Calculated properties

According to r²SCAN, CaRu$_2$GaC (Cmcm) has a real part of the dielectric function at 633 nm of -3.8 and an imaginary part of the dielectric function at 633 nm of 18.